We ran LDA on PdCrOSe (space group Pm) (uniaxial strain ∥ [100]: +3%) and found that its V/N is 14 A^3/atom. We ran GGA-PBEsol on WTa (space group Cmmm) (biaxially strained by -1.2% in the (100) plane) and found that its V/N is 16 A^3/atom.